DFT results

compound	space group	case	functional	result
NiPd	-	(110) surface slab, about 8 Å thick ({100} on the underlying cubic axes), with Co for the outermost Ni	PBEsol	mean nearest-neighbour distance 2.520 angstrom; thickness between the outermost atoms 5.752 angstrom; minimum distance d_min from a substitution site to any atom in the rest of the slab 2.495 angstrom
ordered AlSe₀.₅S₀.₅	No. 31	(100) slab, 5.6 Å film	PBE	mean nearest-neighbour distance 2.275 angstrom; film thickness measured between the outermost atomic centers 4.361 angstrom; closest atom–atom distance 2.169 angstrom